Calculations on the (101) surface of Ca3CdO4 (Imm2) with r2SCAN meta-GGA yield a surface formation energy of 0.8 J m⁻².